| crystal | space group | system | method | result | measured |
|---|---|---|---|---|---|
| CSi₂ | C2/m, No. 12 | - | HSE06 | density of states within about 0.2 eV of the Fermi level 0.084 states/eV per atom | - |
| Pt5AgP | P4/mmm | - | HSE06 | density of states within about 0.2 eV of the Fermi level 0.507 states/eV per atom | - |
| Cu3Au-type VPt₃ | - | +3% strain applied along the [001] axis | PBEsol | density of states within about 0.2 eV of the Fermi level 1.093 states/eV per atom; mean Fermi velocity 2.451 10⁵ m/s; spin polarisation near the Fermi level 74.23 %; largest spin moment on one atom 1.431 μB; energy relative to the unstrained cell 10.19 meV/atom; uniaxial stress, positive in tension 7.596 GPa | unstrained VPt3 (phase not stated): ordered moment = 1 μB (for V, 1.7 K, atomically ordered) |
| NbC (niobium carbide) | P6̄m2, No. 187 | - | LDA | density of states within about 0.2 eV of the Fermi level 0.788 states/eV per atom; mean Fermi velocity 3.777 10⁵ m/s | - |
| Ta4Nb3 | I4/mmm | - | optB88-vdW | density of states within about 0.2 eV of the Fermi level 1.514 states/eV per atom | - |
| Pt6AuAs | Fm-3m | - | HISS | density of states within about 0.2 eV of the Fermi level 0.615 states/eV per atom | - |
| TaPd5 | Cmmm | +1.6% biaxial strain in the (010) plane | optB88-vdW | density of states within about 0.2 eV of the Fermi level 0.532 states/eV per atom | - |
| intermetallic WMoRhCu | Pmmm, No. 47 | in the WMoRhPt lattice | PBEsol | density of states within about 0.2 eV of the Fermi level 0.997 states/eV per atom; mean Fermi velocity 3.441 10⁵ m/s; Drude plasma energy (mean over directions) 5.761 eV; resistivity times mean free path, ρλ (mean over directions) 6.816 10⁻¹⁶ Ω m² | - |
| OsGaTl | I4mm | - | SCAN | density of states within about 0.2 eV of the Fermi level 0.176 states/eV per atom; mean Fermi velocity 5.005 10⁵ m/s | - |
| Sc₂Te (scandium telluride) | P6₃/mmc, No. 194 | - | PBEsol | density of states within about 0.2 eV of the Fermi level 1.814 states/eV per atom; shear modulus (Hill average) 32.37 GPa; Young's modulus (Hill average) 82.39 GPa; elastic constant C11 87.57 GPa; elastic constant C12 40.25 GPa; elastic constant C13 40.20 GPa | - |
| TiPt₂Se₃Te₃ | P3m1, No. 156 | - | rev-vdW-DF2 | density of states within about 0.2 eV of the Fermi level 0.324 states/eV per atom | - |
| PtNiGeSi | Pmn2₁, No. 31 | - | WC | density of states within about 0.2 eV of the Fermi level 0.300 states/eV per atom | - |
| InGaAsSb | R3m | - | r2SCAN+D3(BJ) | density of states within about 0.2 eV of the Fermi level 0.071 states/eV per atom | - |
| Y2Au2Zn | Cmmm | - | PBEsol | density of states within about 0.2 eV of the Fermi level 0.751 states/eV per atom; shear modulus (Hill average) 16.90 GPa; Young's modulus (Hill average) 47.27 GPa; Poisson's ratio (Hill average) 0.399; longitudinal speed of sound in a polycrystal 3.210 km/s; transverse speed of sound in a polycrystal 1.319 km/s | - |
| intermetallic TiMo₂Co | Imm2, No. 44 | - | r2SCAN | density of states within about 0.2 eV of the Fermi level 0.680 states/eV per atom; mean Fermi velocity 4.001 10⁵ m/s; spin polarisation near the Fermi level 6.21 %; largest spin moment on one atom 1.678 μB | - |
| Cu₂CdSnSeTe₃ | Cm, No. 8 | -3% strain applied along the [010] axis | LDA | density of states within about 0.2 eV of the Fermi level 0.067 states/eV per atom; energy relative to the unstrained cell 5.122 meV/atom; uniaxial stress, positive in tension -1.954 GPa | - |
| Sb3Al2N5 | I-4m2 | - | AM05 | density of states within about 0.2 eV of the Fermi level 0.264 states/eV per atom | - |
| intermetallic CaNi₃Al₂ | P6/mmm, No. 191 | - | r2SCAN | density of states within about 0.2 eV of the Fermi level 0.317 states/eV per atom; Drude plasma energy (mean over directions) 4.987 eV; Drude plasma energy (in the basal plane) 2.694 eV; Drude plasma energy (along c) 7.751 eV; resistivity times mean free path, ρλ (mean over directions) 14.60 10⁻¹⁶ Ω m²; resistivity times mean free path, ρλ (in the basal plane) 37.16 10⁻¹⁶ Ω m² | - |
| Nb2Si | I4/mcm | on the lattice of Zr2Si | r2SCAN | density of states within about 0.2 eV of the Fermi level 0.658 states/eV per atom | - |
| PtNiS4 | P2/m | - | r2SCAN+rVV10 | density of states within about 0.2 eV of the Fermi level 0.265 states/eV per atom | - |
| TiMoSi (titanium molybdenum silicide) | P4/nmm, No. 129 | - | LDA | density of states within about 0.2 eV of the Fermi level 0.647 states/eV per atom | - |
| intermetallic ScW₂Al₄ | I4/mmm, No. 139 | - | r2SCAN | density of states within about 0.2 eV of the Fermi level 0.444 states/eV per atom | - |
| MnFeB₂ (manganese iron boride) | Amm2, No. 38 | - | MS-B86bl | density of states within about 0.2 eV of the Fermi level 0.419 states/eV per atom; mean Fermi velocity 3.959 10⁵ m/s; spin polarisation near the Fermi level -8.16 %; largest spin moment on one atom 2.356 μB | - |
| Au2SnInSb | P3m1 | - | rVV10 | density of states within about 0.2 eV of the Fermi level 0.456 states/eV per atom | - |